DFT results

formula	case	method	remark	result
an adlayer of atomic P on Si-terminated tetragonal MoSi2(112)	1.24 nm² cell	r²SCAN+rVV10//rev-vdW-DF2	not checked against measurements; the surface itself rearranges; lies above a mixture of thinner and denser layers in rev-vdW-DF2; may be far too high, as forms that rebuild the surface were set aside	mean reaction energy per adsorbate for forming the adlayer from PH3(g) and H2(g), at 12.1 nm⁻² -0.37 eV
adlayer of atomic C on Al-terminated γ-TiAl(110)	1.37 nm² cell	rev-vdW-DF2	not checked against measurements; the surface itself rearranges	mean reaction energy per adsorbate for forming the adlayer from CH4(g) and H2(g), at 2.2 nm⁻² 1.18 eV; mean reaction energy per adsorbate for forming the adlayer from CH4(g) and H2(g), at 11.0 nm⁻² 1.32 eV; mean reaction energy per adsorbate for forming the adlayer from CH4(g) and H2(g), at 11.7 nm⁻² 1.32 eV
an adlayer of SiCl on Rh(211)	1.07 nm² cell	r²SCAN+rVV10//rev-vdW-DF2	the surface itself rearranges; a forced packing, past saturation; the slab's lower magnetic state isn't used	average formation energy ΔE_form per adsorbed species at 12.2 adsorbates/nm², with gaseous SiH4, HCl and H2 as references -2.40 eV
an adlayer of C2H5 on Pt(111)	1.29 nm² cell	optB88-vdW//rev-vdW-DF2	-	mean reaction energy per adsorbate for forming the adlayer from CH4(g) and H2(g), at 0.8 nm⁻² 0.65 eV; mean reaction energy per adsorbate for forming the adlayer from CH4(g) and H2(g), at 3.1 nm⁻² 0.67 eV; mean reaction energy per adsorbate for forming the adlayer from CH4(g) and H2(g), at 3.9 nm⁻² 0.69 eV; mean reaction energy per adsorbate for forming the adlayer from CH4(g) and H2(g), at 4.7 nm⁻² 0.71 eV; mean reaction energy per adsorbate for forming the adlayer from CH4(g) and H2(g), at 5.4 nm⁻² 0.75 eV; mean reaction energy per adsorbate for forming the adlayer from CH4(g) and H2(g), at 6.2 nm⁻² 0.89 eV
atomic nitrogen overlayer on the ruthenium (10-15) surface	1.35 nm² cell	rev-vdW-DF2	the surface itself rearranges	average formation energy per adsorbate at a coverage of 14.8 nm⁻², relative to gas-phase N2 -0.14 eV; average formation energy per adsorbate at a coverage of 18.5 nm⁻², relative to gas-phase N2 0.17 eV; average formation energy per adsorbate at a coverage of 19.2 nm⁻², relative to gas-phase N2 0.25 eV
(CH3)3CN-covered Al-terminated Al3Ta(110)	1.86 nm² cell	rev-vdW-DF2	not checked against measurements; the surface itself rearranges; at best metastable in rev-vdW-DF2; may be far too high, as forms that rebuild the surface were set aside	average formation energy ΔE_form per adsorbed species at 5.4 adsorbates/nm², with gaseous CH4, NH3 and H2 as references 3.93 eV
an adlayer of Cp on Ni(111)	1.32 nm² cell	rev-vdW-DF2	not checked against measurements	mean reaction energy per adsorbate for forming the adlayer from CH4(g) and H2(g), at 0.8 nm⁻² 4.12 eV; mean reaction energy per adsorbate for forming the adlayer from CH4(g) and H2(g), at 1.5 nm⁻² 4.20 eV; mean reaction energy per adsorbate for forming the adlayer from CH4(g) and H2(g), at 2.3 nm⁻² 4.26 eV; mean reaction energy per adsorbate for forming the adlayer from CH4(g) and H2(g), at 3.0 nm⁻² 4.38 eV
adlayer of Cp on Si-terminated C54-TiSi2(111)	1.82 nm² cell	rev-vdW-DF2	not checked against measurements	mean reaction energy per adsorbate for forming the adlayer from CH4(g) and H2(g), at 5.0 nm⁻² 5.98 eV
CN-covered Si-terminated TaSi2(10-12)	1.53 nm² cell	RPBE//rev-vdW-DF2	not checked against measurements; the surface itself rearranges; may be far too high, as forms that rebuild the surface were set aside	average formation energy ΔE_form per adsorbed species at 11.8 adsorbates/nm², with gaseous CH4, NH3 and H2 as references 3.08 eV
CN adlayer on the Si-terminated ZrSi2(021) surface (c < a < b)	0.92 nm² cell	optB88-vdW//rev-vdW-DF2	not checked against measurements	average formation energy ΔE_form per adsorbed species at 1.1 adsorbates/nm², with gaseous CH4, NH3 and H2 as references 1.74 eV; average formation energy ΔE_form per adsorbed species at 3.3 adsorbates/nm², with gaseous CH4, NH3 and H2 as references 1.78 eV
adlayer of CoCp on Al/Co-terminated CoAl(110)	0.91 nm² cell	RPBE//rev-vdW-DF2	not checked against measurements; may include the slab's own magnetism	ΔEf per adsorbate at 1.1 nm^-2 vs. Co(s), CH4(g), H2(g), mean 5.98 eV; ΔEf per adsorbate at 3.3 nm^-2 vs. Co(s), CH4(g), H2(g), mean 6.57 eV; ΔEf per adsorbate at 4.4 nm^-2 vs. Co(s), CH4(g), H2(g), mean 7.13 eV
adsorbed SiH on the (321) surface of molybdenum	1.11 nm² cell	rev-vdW-DF2	-	mean reaction energy per adsorbate for forming the adlayer from SiH4(g) and H2(g), at 11.7 nm⁻² -1.39 eV; mean reaction energy per adsorbate for forming the adlayer from SiH4(g) and H2(g), at 12.6 nm⁻² -1.31 eV
an adlayer of NH2 on Al-terminated θ-CuAl2(001)	1.46 nm² cell	RPBE//rev-vdW-DF2	not checked against measurements; the surface itself rearranges; may be far too high, as forms that rebuild the surface were set aside	mean reaction energy per adsorbate for forming the adlayer from NH3(g) and H2(g), at 13.0 nm⁻² -0.22 eV
F adatom layer on HfN(100) terminated by both Hf and N atoms	1.03 nm² cell	r²SCAN+rVV10//rev-vdW-DF2	not checked against measurements; the surface itself rearranges; the program warned about an electronic state; may be far too high, as forms that rebuild the surface were set aside	average formation energy per adsorbate at a coverage of 19.5 nm⁻², relative to gas-phase F2 -4.59 eV
an adlayer of SiH3 on Ni/Si-terminated NiSi(111)	1.16 nm² cell	optB88-vdW//rev-vdW-DF2	not checked against measurements	mean reaction energy per adsorbate for forming the adlayer from SiH4(g) and H2(g), at 0.9 nm⁻² -0.89 eV; mean reaction energy per adsorbate for forming the adlayer from SiH4(g) and H2(g), at 2.6 nm⁻² -0.86 eV; mean reaction energy per adsorbate for forming the adlayer from SiH4(g) and H2(g), at 3.5 nm⁻² -0.79 eV; mean reaction energy per adsorbate for forming the adlayer from SiH4(g) and H2(g), at 4.3 nm⁻² -0.71 eV; mean reaction energy per adsorbate for forming the adlayer from SiH4(g) and H2(g), at 5.2 nm⁻² -0.64 eV; mean reaction energy per adsorbate for forming the adlayer from SiH4(g) and H2(g), at 6.0 nm⁻² -0.53 eV
I-covered Mo3Si(110) surface with Si termination (atomic I adlayer)	1.35 nm² cell	RPBE//rev-vdW-DF2	not checked against measurements	average formation energy per adsorbate at a coverage of 7.4 nm⁻², relative to gas-phase I2 -0.70 eV
CN-covered Si-terminated CoSi2(111)	1.12 nm² cell	r²SCAN+rVV10//rev-vdW-DF2	not checked against measurements	average formation energy ΔE_form per adsorbed species at 0.9 adsorbates/nm², with gaseous CH4, NH3 and H2 as references 2.70 eV; average formation energy ΔE_form per adsorbed species at 3.6 adsorbates/nm², with gaseous CH4, NH3 and H2 as references 2.65 eV; average formation energy ΔE_form per adsorbed species at 5.4 adsorbates/nm², with gaseous CH4, NH3 and H2 as references 2.63 eV; average formation energy ΔE_form per adsorbed species at 8.1 adsorbates/nm², with gaseous CH4, NH3 and H2 as references 2.66 eV; average formation energy ΔE_form per adsorbed species at 9.0 adsorbates/nm², with gaseous CH4, NH3 and H2 as references 2.83 eV
N/Ti-terminated TiN(100) with an adlayer of Ti atoms	1.07 nm² cell	rev-vdW-DF2	not checked against measurements; the program warned about an electronic state	average formation energy per adsorbed species at 14.9 per square nanometre, referred to solid titanium 0.19 eV
adsorbed P atoms on the Si-terminated RhSi(011) facet, MnP prototype, axis order b < a < c	1.58 nm² cell	rev-vdW-DF2	not checked against measurements; at best metastable in rev-vdW-DF2; lies above a mixture of thinner and denser layers in rev-vdW-DF2	mean reaction energy per adsorbate for forming the adlayer from PH3(g) and H2(g), at 15.8 nm⁻² -0.46 eV
an adlayer of atomic F on Co(0001)	0.85 nm² cell	RPBE//rev-vdW-DF2	not checked against measurements	average formation energy per adsorbate at a coverage of 15.3 nm⁻², relative to gas-phase F2 -2.50 eV; average formation energy per adsorbate at a coverage of 18.8 nm⁻², relative to gas-phase F2 -2.24 eV
atomic oxygen overlayer on the copper (111) surface	0.9 nm² cell	rev-vdW-DF2	the surface itself rearranges; may be far too high, as forms that rebuild the surface were set aside	average formation energy per adsorbate at a coverage of 12.2 nm⁻², relative to gas-phase O2 -1.05 eV
an adlayer of SiF on Ir(111)	1.03 nm² cell	optB88-vdW//rev-vdW-DF2	the surface itself rearranges; at best metastable in rev-vdW-DF2; a forced packing, past saturation	average formation energy ΔE_form per adsorbed species at 15.5 adsorbates/nm², with gaseous HF, SiH4 and H2 as references -1.62 eV
C-covered NiSi2(111) surface with Si termination (atomic C adlayer)	1.15 nm² cell	RPBE//rev-vdW-DF2	not checked against measurements; the surface itself rearranges; may be far too high, as forms that rebuild the surface were set aside	mean reaction energy per adsorbate for forming the adlayer from CH4(g) and H2(g), at 7.8 nm⁻² 2.77 eV
CoSi(100) slab with Co/Si termination and a CN adsorbate layer	1.17 nm² cell	optB88-vdW//rev-vdW-DF2	not checked against measurements; the surface itself rearranges; at best metastable in rev-vdW-DF2	average formation energy ΔE_form per adsorbed species at 12.8 adsorbates/nm², with gaseous CH4, NH3 and H2 as references 3.00 eV